First-principles data

crystal	system	functional	remark	distance from the film's outermost cations to the electrode's first plane [Å]	buckling of the electrode's first plane [Å]	Bader charge of the nearer half of the electrode [e/nm²]	mean Bader charge of the film's outermost O [e]	greatest height of the film's O beyond its outermost cations [Å]
ferroelectric o-phase (Pca21) Hf0.5Zr0.5O2 (001) layer between two grounded Ti-terminated TiN (111) contacts	8 cation planes thick, ordered alloy, rock-salt TiN strained to fit the film, abrupt single-domain model, polarization counted from cubic fluorite, with Nb in place of all the outermost cations and 1/2 O added for each outermost cation at its top interface, polarized away from the top interface, at the interface that the polarization points toward	r²SCAN+rVV10	not checked against measurements; the film became distorted at an interface; the film reconstructed here	2.65	0.17	5.87	-1.41	1.56